Computed values

SnGe2N4 (R3m) | GGA-PBE | a-axis lattice constant: 6.064 Å | lattice parameter c: 15.02 Å | density: 6.667 g cm⁻³ | average nearest-neighbor distance ⟨d_NN⟩: 2.003 Å
TiPdSi2 (Pmn21), +1% uniaxial strain along [001] | PET-MAD-S 1.6 (machine-learned potential) | V/N: 14.3 Å³ per atom
LaMnO3 (R-3c) | GGA-PBE | net spin moment: 0.80 μB/atom
KMgAs (P63mc) | AM05 | calculated energy band gap: 0.46 eV
ordered W0.375Mo0.625 (C2), +2.4% biaxial strain in (001), no Poisson relaxation | EAM (force field) | E_strained − E_unstrained: 34.93 meV per atom | half-trace of the in-plane stress tensor (compression negative): 13.92 GPa
LiS (P63/mmc) | LDA | calculated smallest direct gap: 0.975 eV
Pt2MnSe3 (P-3m1) | GGA-PBEsol | average DOS within approximately ±0.4 eV of the Fermi level: 0.319 states/eV per atom | spin polarization near the Fermi level: -39.10 % | largest local spin magnetic moment μ_spin: 4.093 Bohr magnetons
Co5Cu (P-6m2) | GGA-PBEsol | average DOS within approximately ±0.2 eV of the Fermi level: 0.874 states/eV per atom | spin polarization near the Fermi level: -61.45 % | largest local spin magnetic moment μ_spin: 1.656 Bohr magnetons